Computed values

rev-vdW-DF2 run on tetragonal F6SnSr in P4_2/m, No. 84 finished: net spin moment = 0.00 μB/atom
r²SCAN run on tetragonal Cs2K in P4_2/mnm, No. 136 finished: mass density = 1.59 g/cc, E_compound − E_competing phases = 12 meV/atom, atomization energy per atom = 0.73 eV/atom, total DOS at the Fermi energy = 1.01 per eV per atom
r²SCAN run on monoclinic Mo35N19W in Cm, No. 8 finished: mass density = 9.70 g/cc, atomization energy per atom = 5.74 eV/atom, total DOS at the Fermi energy = 0.44 per eV per atom
HSE06+D3 run on tetragonal ordered Cd0.5Zn0.5Se in P-4m2, No. 115 finished: mean atomic volume = 24.8 Å³/atom